## reaction Ru(C2H5)Cp(CO)2* → Ru(cyclo[CCHCHCHCH])(C2H5)(CO)2* + H* on Ru(0001) precovered with 10.1 O per nm², lateral cell area: 1.59 nm²
rev-vdW-DF2 results
remark: this method missed its lab check on clean surfaces' barriers; it binds differently on the clean surface
change in transition-state energy from the clean surface, with both energies relative to the gas: 2.63 eV

## the reaction NH3* → NH2* + H* on Mo(110) precovered with 1.7 (Cp) per nm², 1.75 nm² cell
RPBE//rev-vdW-DF2 results
remark: the clean surface's cell may differ in width
change in transition-state energy from the clean surface, with both energies relative to the gas: 0.32 eV